{"compound": "dried a-SiO2 substrate with strained Si exposed at the surface and free OH at 1.4 groups/nm²", "system": "reaction SiMe3(NMe2) → SiMe3* + NMe2* (opening one of the surface's Si-O bonds; SiMe3(NMe2) = (dimethylamino)trimethylsilane), 1.45 nm² cell, gas at 10 Pa", "method": "transition-state theory on optB88-vdW//r²SCAN+rVV10", "remark": "r2SCAN+rVV10 missed its lab check on sticking probabilities; a lower path may exist; an unconfirmed saddle; one patch of a glass that a learned potential made; the slab has a lower form; with estimated vibrations", "log10 of the net rate per site in s⁻¹, ignoring competing reactions (150 °C)": 3.5, "log10 of the net rate per site in s⁻¹, ignoring competing reactions (250 °C)": 4.3, "log10 of the net rate per site in s⁻¹, ignoring competing reactions (350 °C)": 4.3, "log10 of the net rate per site in s⁻¹, ignoring competing reactions (450 °C)": 4.2}
{"compound": "amorphous Si3N4 with 4.3×10¹⁴ cm⁻² NH2 and 4.3×10¹⁴ cm⁻² NH", "system": "reaction [C2H3O2]* + Hf(OiPr)4 → OiPr* + [C2H3O2]Hf(OiPr)3 (Hf(OiPr)4 = tetraisopropoxohafnium) at a full inhibitor layer of acetic acid (bound by AcOH + NH2* → C2H3O2* + NH3; 4.3 per nm²), less one molecule per cell,, 1.16 nm² cell, gas at 10 Pa", "method": "transition-state theory on rev-vdW-DF2//r²SCAN+rVV10", "remark": "not checked against measurements; crowded by its periodic images; from a constrained structure, not a true saddle; its edge-sharing tetrahedra may be unusually reactive; one patch of a glass that a learned potential made; the slab has a lower form; with estimated vibrations", "log10 of the net rate per site in s⁻¹, ignoring competing reactions (150 °C)": -17.1, "log10 of the net rate per site in s⁻¹, ignoring competing reactions (250 °C)": -15.0, "log10 of the net rate per site in s⁻¹, ignoring competing reactions (350 °C)": -13.6}
{"compound": "clean W(110) surface", "system": "reaction MoO2(acac)2 → MoO2(acac)* + acac* (MoO2(acac)2 = bis(acetylacetonato)dioxomolybdenum), 1.48 nm² cell, gas at 10 Pa", "method": "transition-state theory on optB88-vdW//r²SCAN+rVV10", "remark": "r2SCAN+rVV10 missed its lab check on sticking probabilities; a higher saddle may lie on the way; other bonds change too; the adsorbed molecule has a nearly broken bond; the product can fall back, so it assumes a further step that takes 1 s; with estimated vibrations", "log10 of the net rate per site in s⁻¹, ignoring competing reactions (150 °C)": 3.5, "log10 of the net rate per site in s⁻¹, ignoring competing reactions (250 °C)": 2.6, "log10 of the net rate per site in s⁻¹, ignoring competing reactions (350 °C)": 1.9, "log10 of the net rate per site in s⁻¹, ignoring competing reactions (450 °C)": 1.5}
{"compound": "clean Ru(0001) surface", "system": "reaction [C5H9O2]* + HfCp(NMe2)3 → NMe2* + [C5H9O2]Hf(C5H5)(NMe2)2* (HfCp(NMe2)3 = (cyclopentadienyl)tris(dimethylamido)hafnium) at a full inhibitor layer of pivalic acid (bound by tBuCOOH → C5H9O2* + ½ H2; 3.8 per nm²), less one molecule per cell,, 1.57 nm² cell, gas at 10 Pa", "method": "transition-state theory on rev-vdW-DF2//r²SCAN+rVV10", "remark": "not checked against measurements; from a constrained structure, not a true saddle; the final products' energy is unknown; with estimated vibrations", "log10 of the net rate per site in s⁻¹, ignoring competing reactions (150 °C)": -31.6, "log10 of the net rate per site in s⁻¹, ignoring competing reactions (250 °C)": -26.9, "log10 of the net rate per site in s⁻¹, ignoring competing reactions (350 °C)": -23.7}
{"compound": "amorphous HfO2 surface with an OH density of 6.7 nm⁻²", "system": "reaction O-H* + HfCp(NMe2)3 → O-Hf(C5H5)(NMe2)2* + HNMe2 (HfCp(NMe2)3 = (cyclopentadienyl)tris(dimethylamido)hafnium) at a full inhibitor layer of pyrrole (bound by pyrrole + OH* → C4H4N* + H2O; 3.3 per nm²), less one molecule per cell,, 1.19 nm² cell, gas at 10 Pa", "method": "transition-state theory on r²SCAN+rVV10", "remark": "not checked against measurements; a spectator ligand has slipped on or left its metal; an unconfirmed saddle; one patch of a glass that a learned potential made; the separated products may be too high; with estimated vibrations", "log10 of the net rate per site in s⁻¹, ignoring competing reactions (150 °C)": -6.0, "log10 of the net rate per site in s⁻¹, ignoring competing reactions (250 °C)": -5.6, "log10 of the net rate per site in s⁻¹, ignoring competing reactions (350 °C)": -5.9}
{"compound": "pristine C54-TiSi2(001)", "system": "reaction MoO2Cl2 → MoO2Cl* + Cl* at a full inhibitor layer of (dimethylamino)trimethylsilane (bound by SiMe3(NMe2) → SiC3H9* + C2H6N*; 1.3 per nm²), less one molecule per cell,, 1.57 nm² cell, gas at 10 Pa", "method": "transition-state theory on rev-vdW-DF2//r²SCAN+rVV10", "remark": "not checked against measurements; its electronic state is in doubt; the product can fall back, so it assumes a further step that takes 1 s; the slab has a lower form; with estimated vibrations", "log10 of the net rate per site in s⁻¹, ignoring competing reactions (250 °C)": -3.1, "log10 of the net rate per site in s⁻¹, ignoring competing reactions (400 °C)": -2.4, "log10 of the net rate per site in s⁻¹, ignoring competing reactions (550 °C)": -1.9}
{"compound": "amorphous Al2O3 surface with an OH density of 7.2 nm⁻²", "system": "reaction PH3 → PH2* + H* (with the H going to the surface's O), 1.11 nm² cell, gas at 10 Pa", "method": "transition-state theory on ωB97M-V//r²SCAN+rVV10", "remark": "r2SCAN+rVV10 missed its lab check on sticking probabilities; includes a surface proton's move; one patch of a glass that a learned potential made; other bonds change too; the product can fall back, so it assumes a further step that takes 1 s; the slab has a lower form", "log10 of the net rate per site in s⁻¹, ignoring competing reactions (150 °C)": -13.7, "log10 of the net rate per site in s⁻¹, ignoring competing reactions (250 °C)": -13.1, "log10 of the net rate per site in s⁻¹, ignoring competing reactions (350 °C)": -12.7, "log10 of the net rate per site in s⁻¹, ignoring competing reactions (450 °C)": -12.4}
{"compound": "hydroxylated m-ZrO2(-111) with 4.5 bridging OH/nm²", "system": "reaction O-H* + Zr(NMe2)4 → O-Zr(NMe2)3* + HNMe2 (Zr(NMe2)4 = tetrakis(dimethylamido)zirconium) at a full inhibitor layer of acetic acid (bound by AcOH + OH* → C2H3O2* + H2O; 4.5 per nm²), less one molecule per cell,, 1.33 nm² cell, gas at 10 Pa", "method": "transition-state theory on optB88-vdW//r²SCAN+rVV10", "remark": "not checked against measurements; an unconfirmed saddle; with estimated vibrations", "log10 of the net rate per site in s⁻¹, ignoring competing reactions (150 °C)": 4.2, "log10 of the net rate per site in s⁻¹, ignoring competing reactions (250 °C)": 4.1, "log10 of the net rate per site in s⁻¹, ignoring competing reactions (350 °C)": 4.0}
{"compound": "native oxide of tungsten, modeled as amorphous WO3 with 4.1 OH per nm²", "system": "reaction C4H9S* → C4H8 + S* + H* at a full inhibitor layer of butanethiol (bound by BuSH + OH* → C4H9S* + H2O; 4.1 per nm²), 1.46 nm² cell", "method": "transition-state theory on rev-vdW-DF2//r²SCAN+rVV10", "remark": "r2SCAN+rVV10 missed its lab check on layers' densities and losses; one patch of a glass that a learned potential made; the loss may only thin the layer", "log10 of the net rate per site in s⁻¹, ignoring competing reactions (150 °C)": -5.6, "log10 of the net rate per site in s⁻¹, ignoring competing reactions (250 °C)": -2.1, "log10 of the net rate per site in s⁻¹, ignoring competing reactions (350 °C)": 0.3, "log10 of the net rate per site in s⁻¹, ignoring competing reactions (450 °C)": 2.0}
{"compound": "TiN (100), bare", "system": "reaction [C4H9S]* + Hf(NMe2)4 → NMe2* + [C4H9S]Hf(NMe2)3 (Hf(NMe2)4 = tetrakis(dimethylamido)hafnium) at a full inhibitor layer of butanethiol (bound by BuSH → C4H9S* + ½ H2; 5.6 per nm²), less one molecule per cell,, 1.78 nm² cell, gas at 10 Pa", "method": "transition-state theory on optB88-vdW//r²SCAN+rVV10", "remark": "not checked against measurements; from a constrained structure, not a true saddle; its electronic state is in doubt; the final products' energy is unknown; the reference layer relaxed to a lower form; with estimated vibrations", "log10 of the net rate per site in s⁻¹, ignoring competing reactions (150 °C)": -39.1, "log10 of the net rate per site in s⁻¹, ignoring competing reactions (250 °C)": -33.1, "log10 of the net rate per site in s⁻¹, ignoring competing reactions (350 °C)": -28.9}
{"compound": "clean Cu(111) surface", "system": "reaction SiMe3(OMe) → C4H11OSi* + H* (by C-H scission; SiMe3(OMe) = methoxytrimethylsilane), 0.88 nm² cell, gas at 10 Pa", "method": "transition-state theory on optB88-vdW//r²SCAN+rVV10", "remark": "r2SCAN+rVV10 missed its lab check on sticking probabilities; assumes that the H is carried off", "log10 of the net rate per site in s⁻¹, ignoring competing reactions (150 °C)": -9.4, "log10 of the net rate per site in s⁻¹, ignoring competing reactions (250 °C)": -7.8, "log10 of the net rate per site in s⁻¹, ignoring competing reactions (350 °C)": -6.6, "log10 of the net rate per site in s⁻¹, ignoring competing reactions (450 °C)": -5.8}
{"compound": "amorphous MoO3 with 4.1 OH per nm² (a model of molybdenum's native oxide)", "system": "reaction O-H* + Ru(EtCp)(NC4H4) → O-Ru(NC4H4)* + EtCpH (Ru(EtCp)(NC4H4) = (ethylcyclopentadienyl)(pyrrolyl)ruthenium), 1.46 nm² cell, gas at 10 Pa", "method": "transition-state theory on rev-vdW-DF2//r²SCAN+rVV10", "remark": "this method missed its lab check on sticking probabilities; one patch of a glass that a learned potential made; with estimated vibrations", "log10 of the net rate per site in s⁻¹, ignoring competing reactions (150 °C)": -7.8, "log10 of the net rate per site in s⁻¹, ignoring competing reactions (250 °C)": -5.5, "log10 of the net rate per site in s⁻¹, ignoring competing reactions (350 °C)": -4.5, "log10 of the net rate per site in s⁻¹, ignoring competing reactions (450 °C)": -4.0}